| Crystal | Space group | System | Functional | Remark | Highest zone-center phonon frequency [cm-1] |
|---|---|---|---|---|---|
| trigonal SnSi5 | P3m1, no. 156 | -1.2% (0001) biaxial strain | PET-OMAD-S (machine-learned potential) | without LO-TO splitting | 478 |
| Al4P2AsSb | P-42m | -1.2% uniaxial strain along [110] | GFN1-xTB (tight binding) | without LO-TO splitting | 399 |